At the ωB97X-D3(BJ) level, gaseous VH3 (name: vanadium trihydride) shows a center-to-ligand V-H separation of 1.673 Å and a bond angle ∠(H–V–H) of 120 deg.
At the ωB97X-D3(BJ) level, the exchange reaction VOCl3(g) + Si2H6(g) → VH(O)Cl2(g) + SiH3SiH2Cl(g) shows a d(V–H) of the new bond in the first product of 1.59 Å, a Mayer bond order of the new V-H bond in the first product of 0.93, a Hirshfeld partial charge on the V atom of the first product of 0.46 e, a distance between the newly bonded Si and Cl atoms in the second product of 2.06 Å, a Mayer bond order of the second product's new silicon–chlorine bond of 1.11 and a Si Hirshfeld charge (reaction site, product 2) of 0.25 e.